1. Si(110) slab with H atoms on the remaining surface sites, band of the Si-O stretch of OH bonded to Si (mixed with the bend of OH bonded to Si; motion of the slab's own bonds; one mode per cell) at the reacting site after the step H2O(g) → OH* + H* (at two bonded surface atoms (bare Si and bare Si)), 1.3 nm² surface cell: rev-vdW-DF2 (remark: the product may have lower forms) bond length averaged over the stretching bonds 1.679 angstrom
2. Q³ α-cristobalite SiO2(101) surface (4.9 SiOH nm⁻²), band of the symmetric Si-O stretch of O bonded to C and Si (mixed with the skeletal bend at Si bonded to C and three O; one mode per cell) at the reacting site after the step O-H* + SiPh(OMe)3 → O-SiPh(OMe)2* + MeOH, 1.6 nm² surface cell: r²SCAN+rVV10 (remark: the product may have lower forms) bond length averaged over the stretching bonds 1.638 angstrom, interatomic force constant along the bond axis, from the Cartesian Hessian 23.8 eV/Å², participation of the named motion in the band 33 %
3. a-Al2O3 (7.2 OH/nm²), band of the symmetric Si-C stretch of CH3 bonded to Si (mixed with the Al-O stretch of O bonded to Al and Si; one mode per cell) at the reacting site after the step O-H* + SiMe3(NMe2) → O-SiMe3* + HNMe2, 1.1 nm² surface cell: r²SCAN+rVV10 (remark: one small patch, and a learned potential made the glass; the product may have lower forms) bond length averaged over the stretching bonds 1.873 angstrom, interatomic force constant along the bond axis, from the Cartesian Hessian 14.4 eV/Å², participation of the named motion in the band 53 %
4. amorphous InGaZnO4 with 6.9 OH per nm², band of the O-H stretch of OH bonded to Ga (one mode per cell) at the reacting site before the step O-H* + AlMe3 → O-AlMe2* + CH4, 1.2 nm² cell: PBEsol (remark: one small patch, and a learned potential made the glass) bond length averaged over the stretching bonds 0.971 angstrom
5. hydroxylated monoclinic HfO2(001) (bridging OH density 7.6 nm⁻²), band of the O-H stretch of hydrogen-bonded OH bonded to two Hf (the highest in wavenumber of 3 such; one mode per cell) at the reacting site before the step O-H* + (O)2HfCl2* → (O)3HfCl* + HCl (earlier: HfCl4 binds at O-H and loses Cl as HCl, then the grafted group loses Cl as HCl to another O-H; one surface proton had also moved), 1.1 nm² surface cell: r²SCAN+rVV10 bond length averaged over the stretching bonds 0.985 angstrom, interatomic force constant along the bond axis, from the Cartesian Hessian 38.8 eV/Å², H-bond length d(H···O) 1.88 angstrom
6. clean Ru(0001), band of the C-H stretch of CH3 bonded to N (the 2nd highest in wavenumber of 3 such; one mode per cell) at the reacting site after the step SiMe3* → SiMe2* + Me* (earlier: SiMe3(NMe2) dissociates at its bond to NMe2), 1.0 nm² surface cell: PBEsol (remark: the product may have lower forms) bond length averaged over the stretching bonds 1.121 angstrom
7. bare Mo(110), band of the symmetric W-C stretch of C bonded to O and W (mixed with the skeletal bend at C bonded to O and W; one mode per cell) at the reacting site after the step W(CO)6 → W(CO)5* + CO*, 1.1 nm² cell: PBEsol (remark: the product may have lower forms) bond length averaged over the stretching bonds 2.023 angstrom
8. β-Si3N4(0001) with NH2 and NH coverages of 6.0 and 6.0 nm⁻², band of the C-C stretch of CH bonded to two C (mixed with the bend of CH bonded to two C; the highest in wavenumber of 3 such; 2 modes per cell) at the reacting site after the step N-H* + SiPh(OMe)3 → N-SiPh(OMe)2* + MeOH, 1.5 nm² surface cell: rev-vdW-DF2 (remark: the product may have lower forms) bond length averaged over the stretching bonds 1.400 angstrom